According to transition-state theory on rev-vdW-DF2//r2SCAN+rVV10 (no better than guessing on published processes), the initial uptake of Mo(CO)6 with no inhibitor on clean platinum (111) versus OH-terminated amorphous SiO2 (4.1 OH/nm²) (p_precursor = 10 Pa) (remark: this method missed its lab check on sticking probabilities; first steps on ideal surfaces, not a film's selectivity; one patch of a glass that a learned potential made; the slab has a lower form; this approach missed its lab check on selectivity; uptake on Pt(111) may be too high) has a log10(R_Pt(111)/R_SiO2) for uptake at 150 °C of 11.6, a log10(R_Pt(111)/R_SiO2) for uptake at 250 °C of 10.3 and a log10(R_Pt(111)/R_SiO2) for uptake at 350 °C of 9.3.